We ran r2SCAN on La2Sc2Ge2N (I4/mmm) and found that its d(log moment)/d(log volume) is 0.78 and its incompressibility K is 82.6 GPa. We ran r2SCAN on IrRh₃Ca₂Si₄ (P-4m2, no. 115) and found that its width of the energy range where the principal components of Re ε differ in sign is 0.00 eV and its mean imaginary part of the interband dielectric function from 800 to 2500 nm is 40.